At the r²SCAN+rVV10 level, Pbam Ca2SnO4(010) on F-43m InP(110) shows a W$_{sep}$ of 1.52 J/m², a smallest cross-interface atomic separation of 2.18 Å and an interface dipole potential of -2.32 eV.
At the r²SCAN+rVV10 level, F-43m CdTe(100) on F-43m Li2AgSb(100), fit 3 shows a W$_{sep}$ of 1.17 J/m², a smallest cross-interface atomic separation of 2.85 Å and an interface dipole potential of 0.641 eV.